Simulation summary

formula & case & functional & remark & result \\
\hline
OH-terminated a-MoO$_3$ (4.1 OH/nm²) as a model for molybdenum native oxide & bis(ethylbenzene)molybdenum adsorbed, supercell area 1.46 nm², p$_{gas}$ = 10 Pa & transition-state theory on rev-vdW-DF2//r2SCAN+rVV10 & not checked against measurements; one patch of a glass that a learned potential made & log10 of the equilibrium fractional coverage by the intact molecule, ignoring reactions (250 °C) 0.0 \\
bare Co(0001) & H2 adsorbed on a full inhibitor layer of 3-hexyne (bound by hexyne → C6H9* + ½ H2; 3.4 per nm²), 1.47 nm² cell, gas at 10 Pa & transition-state theory on r2SCAN+rVV10 & this method missed its lab check on layers' densities and losses & log10 of the equilibrium fractional coverage by the intact molecule, ignoring reactions (250 °C) -7.1 \\
clean W(110) surface & (cyclopentadienyl)tris(dimethylamido)hafnium adsorbed on a full inhibitor layer of 1-octanethiol (bound by OctSH → C8H17S* + ½ H2; 6.1 per nm²), less one molecule per cell,, supercell area 1.48 nm², p$_{gas}$ = 10 Pa & transition-state theory on optB88-vdW//r2SCAN+rVV10 & not checked against measurements; with estimated vibrations & log10 of the equilibrium fractional coverage by the intact molecule, ignoring reactions (250 °C) -8.3 \\
clean Ru(0001) surface & bis(ethylcyclopentadienyl)ruthenium adsorbed on a full inhibitor layer of benzenethiol (bound by PhSH → C6H5S* + ½ H2; 1.9 per nm²), supercell area 1.57 nm², p$_{gas}$ = 10 Pa & transition-state theory on rev-vdW-DF2//r2SCAN+rVV10 & not checked against measurements; with estimated vibrations & log10 of the equilibrium fractional coverage by the intact molecule, ignoring reactions (250 °C) -8.6 \\
clean Cu(111) surface & HfCl4 adsorbed on a full inhibitor layer of pinacolborane (bound by HBpin → BC6H12O2* + ½ H2; 2.7 per nm²), less one molecule per cell,, supercell area 1.48 nm², p$_{gas}$ = 10 Pa & transition-state theory on rev-vdW-DF2//r2SCAN+rVV10 & not checked against measurements; the inhibitors move aside, over an unknown barrier; with estimated vibrations & log10 of the equilibrium fractional coverage by the intact molecule, ignoring reactions (250 °C) -2.8 \\
amorphous HfO$_2$ with 6.7 OH/nm² & ZrCl4 adsorbed on a full inhibitor layer of butanethiol (bound by BuSH + OH* → C4H9S* + H2O; 3.3 per nm²), less one molecule per cell,, supercell area 1.19 nm², p$_{gas}$ = 10 Pa & transition-state theory on r2SCAN+rVV10 & not checked against measurements; one patch of a glass that a learned potential made; with estimated vibrations & log10 of the equilibrium fractional coverage by the intact molecule, ignoring reactions (250 °C) 0.0 \\
clean (100) surface of TiN & Si2Cl6 adsorbed on a full inhibitor layer of butanethiol (bound by BuSH → C4H9S* + ½ H2; 5.6 per nm²), supercell area 1.78 nm², p$_{gas}$ = 10 Pa & transition-state theory on rev-vdW-DF2//r2SCAN+rVV10 & not checked against measurements; the reference layer relaxed to a lower form; with estimated vibrations & log10 of the equilibrium fractional coverage by the intact molecule, ignoring reactions (400 °C) -11.4 \\
(0001)-oriented β-Si$_3$N$_4$ surface exposing 6.0 Si-H sites/nm² and 6.0 NH sites/nm² & (cyclopentadienyl)tris(dimethylamido)hafnium adsorbed, supercell area 1.50 nm², p$_{gas}$ = 10 Pa & transition-state theory on rev-vdW-DF2//r2SCAN+rVV10 & not checked against measurements & log10 of the equilibrium fractional coverage by the intact molecule, ignoring reactions (250 °C) -9.1 \\